Molybdenum in an interstitial position (Mo(i)) in wurtzite GaN (charge +1, spin 1/2, about C3v symmetry, nucleus: Ga with 4 N at 1.93 to 1.96 Å, 3.85 Å from the atom with the most spin, mean of 3 alike) was studied in HSE06 (remark: the isotropic part lacks core polarization), where its smallest-magnitude principal value of the ⁶⁹Ga hyperfine tensor equals 18.8 MHz, its ⁶⁹Ga principal hyperfine coupling constant (second largest in magnitude) equals 19.4 MHz and its largest-magnitude principal value of the ⁶⁹Ga hyperfine tensor equals 22.4 MHz.
Gallium-site mercury (HgGa) in monoclinic Ga2O3 (charge 0, spin 1/2, on the Ga site with 6 O at a mean 2.00 Å, about C1 symmetry, nucleus: Ga with 6 O at 1.94 to 2.04 Å, 3.13 Å from the atom with the most spin) was studied in HSE06 (remark: the isotropic part lacks core polarization), where its smallest-magnitude principal value of the ⁶⁹Ga hyperfine tensor equals -22.8 MHz, its ⁶⁹Ga principal hyperfine coupling constant (second largest in magnitude) equals -22.8 MHz and its largest-magnitude principal value of the ⁶⁹Ga hyperfine tensor equals -23.7 MHz.
Within HSE06, gallium-site platinum (PtGa) in zinc-blende GaP (F-43m) (charge +1, spin 1, about Cs symmetry, nucleus: Ga with 4 P at 2.35 to 2.38 Å, 3.9 Å from the atom with the most spin) (remark: the ground state is unsure; the isotropic part lacks core polarization) is found to have a smallest-magnitude principal value of the ⁶⁹Ga hyperfine tensor of 26.6 MHz, a ⁶⁹Ga principal hyperfine coupling constant (second largest in magnitude) of 27.1 MHz and a largest-magnitude principal value of the ⁶⁹Ga hyperfine tensor of 38.6 MHz.
The hydrogen–gallium complex (H(i)–Ga(Al)) in theta-Al2O3 (charge 0, spin 1/2, on the Al site with 4 O at a mean 1.77 Å, about C1 symmetry, nucleus: Ga with 4 O at 1.83 to 1.89 Å and 1 H at 1.97 Å, part of the defect, 1.97 Å from the atom with the most spin) was studied in HSE06 (remark: this charge is never the stable one; the isotropic part lacks core polarization), where its smallest-magnitude principal value of the ⁶⁹Ga hyperfine tensor equals 5.58 MHz, its ⁶⁹Ga principal hyperfine coupling constant (second largest in magnitude) equals 7.97 MHz and its largest-magnitude principal value of the ⁶⁹Ga hyperfine tensor equals 68.0 MHz.